{"compound": "clean, atomically smooth (110) surface of body-centered cubic tungsten", "system": "1×1 lateral periodicity", "method": "r²SCAN", "first interlayer spacing relaxation (negative if contracted) [%]": -3.7}
{"compound": "alpha-phase Al2O3 with a clean exposed (0001) plane", "system": "ordered monolayer of the alcohol C4H10O (R-OH → RO* + H*, R = butyl, H* on a surface anion), 2.56 molecules per square nanometre, with 1 in the computational cell", "method": "r2SCAN+rVV10 on rev-vdW-DF2 geometries", "remark": "this kind of calculation missed its lab check; such changes were mostly too negative", "coating-induced vacuum level shift without band bending [eV]": -0.51}
{"compound": "the gas-phase reaction WCl5(AsH3) → WCl5 + AsH3", "method": "CCSD(T)//PBE0-D3(BJ)", "remark": "spin-orbit coupling is treated only roughly", "bond strength as the dissociation enthalpy at T = 298 K [kJ/mol]": 48.7}
{"compound": "the gas-phase ion-pair formation e⁻ + AlH3(NCMe) → AlH2(NCMe)⁺ + H⁻ + e⁻", "system": "NCMe: acetonitrile", "method": "r2SCAN-D4//ωB97X-D3(BJ)", "remark": "not checked against measurements", "thermodynamic threshold (T = 0 K) [eV]": 8.14}
{"compound": "TiSi2", "space_group": "Fddd", "system": "N trapped at a vacancy of Si, N next to 1 Si and 3 Ti, including the vacancy's formation, N taken from NH3 with release of H2, removed Si referred to the pure element", "method": "PBEsol on rescaled r2SCAN geometries", "remark": "not checked against measurements", "dissolution energy neglecting zero-point vibrations [eV]": 3.38, "solution energy E_sol with r²SCAN ZPE [eV]": 2.95}
{"compound": "breakdown of CH3C(O)2CHC(CH3)O already adsorbed on nickel (111) into CH3C(CH)O* and CH3C(O)O*", "method": "rev-vdW-DF2", "remark": "not checked against measurements", "surface reaction energy ΔE, each adsorbate in its own cell [eV]": -1.13}
{"compound": "wurtzite ZnO", "space_group": "P63mc", "system": "V on Zn's site, charge +3, no free-carrier scattering, 1e20 defects/cm³", "method": "HSE06 (partly with r2SCAN force constants) + T-matrix and Boltzmann transport", "remark": "the same calculation in r2SCAN missed its lab check on dopants that give free carriers; the defect's scattering is probably a little low", "average inverse phonon lifetime due to defects at 1.5 THz [ns⁻¹]": 6.1, "average inverse phonon lifetime due to defects at 2 THz [ns⁻¹]": 30, "average inverse phonon lifetime due to defects at 3 THz [ns⁻¹]": 140, "average inverse phonon lifetime due to defects at 4 THz [ns⁻¹]": 130}
{"compound": "baddeleyite-type HfO2", "system": "point defect Pb_Hf, net spin moment: 0 μB for charge 0, 1 μB for charge -1", "method": "HISS", "remark": "one charge is never the lowest (negative U); such values missed their lab check", "vertical optical emission energy, conduction band to defect, charge 0 before capture [eV]": 1.22, "vertical optical ionization energy, electron to the conduction band, initial charge state -1 [eV]": 3.84}
{"compound": "TaSi2", "space_group": "P6222, hexagonal", "system": "atomic site-swapping disorder, degree of long-range order η = 0.90, 1 for perfect order, 0 for a random alloy", "method": "GGA-PBEsol", "d_min(Ta–Ta) [Å]": 2.60, "smallest separation between any tantalum atom and its nearest silicon neighbour [Å]": 2.48, "d_min(Si–Si) [Å]": 2.39}
{"compound": "gaseous Ir(C5Me5)(cod)⁺", "system": "doublet, cation of: (1,5-cyclooctadiene)(pentamethylcyclopentadienyl)iridium", "method": "ωB97X-D3(BJ)", "center-to-ligand d_min(Ir–C) [Å]": 2.162, "longest Ir–C distance from the central atom to a ligand [Å]": 2.242, "C5Me5-Ir-cod angle [degrees]": 165}
{"compound": "AlN", "space_group": "F-43m", "system": "Si on Al's site at the intrinsic stacking fault on (111), charge +1, relative to its site in the bulk on the polar fault's lower-energy side", "method": "r2SCAN (VASP)", "remark": "not checked against measurements; uncertain by about 0.02 eV from the potential step across the fault", "site energy at 0.3 Å from the fault center toward the cation face (hexagonal stacking) [eV]": 0.264, "segregation energy E_seg (negative if favourable) in locally hexagonal stacking, 2.2 Å from the fault centre on the anion-face side [eV]": 0.454, "site energy ΔE in a cubic stacking environment, 2.8 Å from the centre of the planar defect towards the cation-terminated face [eV]": 0.058, "site energy at 4.7 Å from the fault center toward the anion face (cubic stacking) [eV]": 0.508, "site energy at 12.3 Å from the fault center toward the anion face (cubic stacking) [eV]": 0.514}
{"compound": "BN monolayer on a polar single-layer CuInP2Se6 substrate", "system": "√7×√7/1×1 supercell, twist angle 19°, polar layer strained to match, its polarization pointing toward BN, which is on its Cu side", "method": "r2SCAN+rVV10", "remark": "not checked against measurements", "valence band maximum relative to the vacuum above (at K in the supercell's folded zone) [eV]": -5.670, "contribution of layer 1 from the bottom to the valence band maximum [%]": 100, "contribution of layer 2 from the bottom to the valence band maximum [%]": 0.00, "CBM at Γ of the folded supercell Brillouin zone, referenced to the top vacuum level [eV]": -4.504, "CBM weight on layer 1 from the bottom [%]": 99, "CBM weight on layer 2 from the bottom [%]": 1}